Simulation summary

We ran PBE on SnZrO3 (P4mm) and found that its calculated band gap is 1.36 eV.

We ran HSE06 on Au6CdZrSe6 (R3) and found that its calculated band gap is 1.18 eV.

We ran LDA (VWN) on WAs2 (I4/mmm) and found that its calculated band gap is 0.00 eV.

We ran PBEsol on NiAs-type scandium monotelluride ((0001)-plane biaxial strain: +2%) and found that its calculated band gap is 0.00 eV.

When Al1 Pt3 Sn1 Zn3 (Amm2, no. 38) is calculated with LDA, the calculated band gap is 0.00 eV.

When Ge1 O8 Si3 (C2/m, no. 12) (uniaxial strain ε = -1% along [001]) is calculated with HSE06@PBE, the calculated band gap is 6.26 eV.

We ran PBE+D3 on Cd3 Se1 Te2 (Cm, no. 8) (Cm configuration, 39% heteroatomic pairs) and found that its calculated band gap is 0.52 eV.

When Se1 Si1 Sr3 (P3m1, no. 156) (external pressure of 2 GPa) is calculated with PBE, the calculated band gap is 0.54 eV.